First-principles data

r2SCAN+rVV10 run on TiSi2(001) (Strukturbericht C54, clean surface), surface Ti atom (bonded to 8 Si, and to 2 C of the adsorbate; level with the adsorbate-free surface's top heavy atom) beside intact adsorbed thiophene, coverage 0.64 × 10¹⁴ cm⁻² (remark: the thin slab distorts; the surface is metastable, as it has a lower form) finished: Ti-Si bond length (min) = 2.57 Å, length of the longest titanium–silicon bond = 2.95 Å, closest Ti–C contact distance to the adsorbate = 2.66 Å, d_max(Ti–C) to the adsorbate = 2.69 Å